Simulation summary

AlSbSe4 (C2/m, no. 12), neutral aluminum vacancy (V_Al), 36-atom cell, from the pure elements | optB88-vdW (remark: doubtful: it includes the strain energy of another functional's geometry) | formation energy 3.22 eV
Ge2La2NSc2 (I4/mmm, no. 139), neutral germanium on the scandium site (Ge_Sc), 35-atom cell, from the pure elements | PBEsol | formation energy 2.98 eV
Hf3ZrC2N2 (C2/m), neutral Hf vacancy (next to 3 C and 3 N), 32-atom cell, from the pure elements | HSE06 (remark: doubtful: it includes the strain energy of another functional's geometry) | formation energy 5.23 eV
Ir7Zn (Fm-3m), neutral C interstitial, 32-atom cell, Ir-rich | HSE06 (remark: doubtful: it includes the strain energy of another functional's geometry) | formation energy 1.10 eV
Ti2Ru3Ni2Al3 (P4mm), neutral Ti vacancy (next to 1 Al, 8 Ru and 5 Ti), 40-atom cell, from the pure elements | MACE-MPA-0 (machine-learned potential) | formation energy 3.44 eV
CoNi3Si4Zr2 (P-4m2, no. 115), neutral nickel vacancy (V_Ni) (4-fold site), 40-atom cell, from the pure elements | MACE-MPA-0 (machine-learned potential) | formation energy 1.86 eV
AsGa3P2 (C222, no. 21), neutral gallium on the phosphorus site (Ga_P) (site 3 of 3), 24-atom cell, from the pure elements | HSE06 (remark: doubtful: it includes the strain energy of another functional's geometry) | formation energy 2.72 eV
Cs3CuF6 (P-1, no. 2), neutral cesium vacancy (V_Cs) (8-fold site), 30-atom cell, from the pure elements | r2SCAN+D4 (remark: doubtful: it includes the strain energy of another functional's geometry) | formation energy 5.73 eV
C3OZr4 (Cmmm, no. 65), neutral interstitial hydrogen atom (H_i), 32-atom cell, from the pure elements | SCAN+rVV10 (remark: doubtful: it includes the strain energy of another functional's geometry) | formation energy 1.02 eV
MoSe4Ta2Te2 (P3m1, no. 156), neutral tantalum vacancy (V_Ta) (site 1 of 2), 36-atom cell, from the pure elements | rev-vdW-DF2 (remark: doubtful: it includes the strain energy of another functional's geometry) | formation energy 3.81 eV
In5IrZr (P4/mmm, no. 123), neutral indium vacancy (V_In) (11-fold site), 28-atom cell, from the pure elements | HSE06 (remark: doubtful: it includes the strain energy of another functional's geometry) | formation energy 0.81 eV
Se4Ta2Te2W (P3m1, no. 156), neutral interstitial boron atom (B_i), 36-atom cell, from the pure elements | SevenNet-l3i5 (machine-learned potential) (remark: doubtful: it includes the strain energy of another functional's geometry) | formation energy 1.55 eV
O3PbSn (C2/c, no. 15), neutral tin vacancy (V_Sn) (site 1 of 2), 40-atom cell, from the pure elements | MACE-MPA-0 (machine-learned potential) | formation energy 5.51 eV
Ca2MnO7V (Cm, no. 8), neutral calcium self-interstitial (Ca_i), 33-atom cell, from the pure elements | r2SCAN+rVV10 (remark: doubtful: it includes the strain energy of another functional's geometry) | formation energy -4.08 eV
SrCaTi2N4 (P4mm), neutral Ti vacancy (site 1 of 2), 32-atom cell, from the pure elements | LDA (remark: doubtful: it includes the strain energy of another functional's geometry) | formation energy 11.47 eV
CHf2Sb (P63/mmc, no. 194), neutral hafnium vacancy (V_Hf), 32-atom cell, from the pure elements | PBEsol | formation energy 3.98 eV
Al7As4GaSb4 (R3m, no. 160), neutral arsenic vacancy (V_As) (site 1 of 4), 48-atom cell, from the pure elements | PET-OMat-S (machine-learned potential) | formation energy 3.79 eV
GeIn4Se8Sn (R3m, no. 160), neutral tin on the indium site (Sn_In) (6-fold site), 28-atom cell, from the pure elements | r2SCAN | formation energy 0.76 eV
Ag2BaGaGe (P4/nmm, no. 129), neutral barium vacancy (V_Ba), 30-atom cell, from the pure elements | MS-B86bl (remark: doubtful: it includes the strain energy of another functional's geometry) | formation energy 3.46 eV
Cu2LaZn2 (I4/mmm, no. 139), neutral zinc on the lanthanum site (Zn_La), 25-atom cell, from the pure elements | r2SCAN | formation energy 2.65 eV
HfZrV4 (F-43m), neutral V-on-Zr antisite, 24-atom cell, from the pure elements | r2SCAN+rVV10 (remark: doubtful: it includes the strain energy of another functional's geometry) | formation energy 0.24 eV
BaCaZnSb2 (Cmc21), neutral Sb vacancy (8-fold site), 30-atom cell, from the pure elements | r2SCAN | formation energy 3.24 eV
AlCoFeNi (F-43m, no. 216), neutral aluminum on the nickel site (Al_Ni), 32-atom cell, from the pure elements | PBEsol | formation energy 0.45 eV
AlMoTi2 (P4/mmm, no. 123), neutral molybdenum vacancy (V_Mo), 32-atom cell, from the pure elements | r2SCAN+SOC | formation energy 2.61 eV
Nb3SnS6 (P6322), neutral S-on-Sn antisite, 40-atom cell, from the pure elements | r2SCAN+D3(BJ) | formation energy 2.29 eV
Ca2GePt2 (Fdd2, no. 43), neutral germanium on the platinum site (Ge_Pt), 30-atom cell, from the pure elements | PBEsol | formation energy 1.26 eV
CoLaN3 (C2/m, no. 12), neutral interstitial fluorine atom (F_i), 30-atom cell, from the pure elements | HSE06 (remark: doubtful: it includes the strain energy of another functional's geometry) | formation energy -3.88 eV
TiSnS3Se, neutral Ti vacancy in a sheet, 36-atom cell, from the pure elements | PBEsol | formation energy 4.57 eV
CSi4 (C2, no. 5), neutral silicon vacancy (V_Si) (site 2 of 5), 40-atom cell, Si-rich | r2SCAN | formation energy 3.21 eV
CoF6Li2Mg (R3, no. 146), neutral lithium vacancy (V_Li) (3-fold site), 40-atom cell, from the pure elements | r2SCAN+rVV10 | formation energy 4.21 eV
Cu2MoPt9 (P4/mmm, no. 123), neutral platinum vacancy (V_Pt) (site 3 of 4), 48-atom cell, from the pure elements | PBEsol | formation energy 1.71 eV
Al3Ga4InN8 (Pm, no. 6), neutral gallium vacancy (V_Ga) (site 4 of 4), 64-atom cell, from the pure elements | HSE06 | formation energy 7.87 eV